| Crystal | Space group | Case | Theory | Remark | Result | lab value |
|---|---|---|---|---|---|---|
| TaSn3Se8 | P-3m1 | neutral selenium-on-tin antisite defect (SeSn) (site 2 of 2), 36-atom simulation cell | r2SCAN+D3(BJ) | - | average DOS within approximately ±0.4 eV of the Fermi level 0.215 states/eV per atom | - |
| Hf2RhAl3 | R-3m | neutral aluminum-on-rhodium antisite defect (AlRh), supercell size: 24 atoms, reference: pure elements | DFT-PBEsol | - | ΔEf 1.35 eV | - |
| Sr3Ag2 | R-3 | neutral silver-on-strontium antisite defect (AgSr) (4-fold site), silver-rich, 30 atoms/cell | DFT-r2SCAN | - | ΔEf 0.71 eV | - |
| Pb2FeNbO6 | Fm-3m | - | DFT-r2SCAN | - | volume 12.8 A^3/atom | - |
| V4Au2CN | P-3m1 | - | DFT-r2SCAN | - | average DOS within approximately ±0.2 eV of the Fermi level 0.618 states/eV per atom | - |
| TiNbWAl (110) | P4mm | 9.2 Å thick film | DFT-HSE06 | - | calculated Eg 0.00 eV | - |
| Ca3Sn | P63/mmc | - | PET-MAD-S 1.6 (machine-learned potential) | - | bulk modulus B 30 GPa | - |
| Ca3PdIn3Ge2 (10-10) | P-62m | 6.3 Å thick film | DFT-r2SCAN | - | mean nearest-neighbor separation 2.893 Å; slab thickness between the outermost nuclei 5.255 Å; minimum distance between any two atoms 2.814 Å | - |
| Pt2Al3 | P-3m1 | ruthenium substituting for platinum (RuPt), on 1 of 18 sublattice sites | DFT-r2SCAN | - | average DOS within approximately ±0.4 eV of the Fermi level 0.208 states/eV per atom | - |
| Ba2N6BrCl | Pm | - | HSE06+BSE | - | median photon energy of the optical transitions 8.550 eV | - |
| Pb2SnSSe2 | I4/mmm | - | DFT-PBEsol | doubtful: the cells may differ in a second way, such as a distortion that only some of them made, so their differences needn't come from the stated change | calculated Eg 0.00 eV | - |
| Ti2Sn3S4Se6 | Cm | - | r2SCAN-L | - | calculated Eg^dir 0.690 eV | - |
| SrLaIr2Ge4 | Amm2 | - | DFT-PBEsol | - | average DOS within approximately ±0.2 eV of the Fermi level 0.496 states/eV per atom; Voigt–Reuss–Hill shear modulus 35.47 GPa; isotropic Young's modulus in the Voigt–Reuss–Hill (VRH) scheme 95.46 GPa; isotropic Poisson ratio (VRH) 0.346; longitudinal wave velocity of the polycrystalline aggregate 4.071 km/s; transverse wave speed cT in a polycrystalline solid 1.977 km/s | - |
| beta-Ga2O3 | C2/m | Ni substituting for Ga (6-fold site), 8.33% Ni | DFT-r2SCAN | - | calculated largest energy gap near the Fermi level 0.863 eV; calculated gap between the highest occupied and lowest unoccupied levels 0.695 eV | undoped Ga2O3 (C2/m): band gap = 4.98 eV |
| GaAl4BP6 | P1 | lead substituting for aluminum (PbAl) (site 2 of 4), on 1 of 8 sublattice sites | DFT-r2SCAN | - | lattice parameter a 3.767 Å; lattice constant b 6.201 Å; cell length c 10.20 Å; average nearest-neighbor distance at the 4-coordinate dopant site 2.650 Å; volumetric strain based on volume per atom 3.105 % | - |
| VS | P-6m2 | (11-20) surface, 6.2 Å film | DFT-r2SCAN | doubtful | average DOS within approximately ±0.2 eV of the Fermi level 0.395 states/eV per atom; spin polarization near EF 5.18 %; largest local magnetic moment (spin contribution) 2.013 Bohr magnetons | - |